formula	space group	system	theory	result
AgSb2Sn	P4mm	-	HSE06 hybrid DFT	min. optical phonon freq. at Γ (imag. as negative) 22.42 1/cm
Al2In2SnO8	C2/m	-	HSE06 hybrid DFT	computed band gap 4.14 eV
Pb2AlTaO6	Fm-3m	under an applied pressure of 6 GPa	GAM	mean atomic volume 12.2 Å³/atom
ordered WS0.5Te0.25Se1.25	Cm	-	optB88-vdW	average electron effective mass 0.49 m₀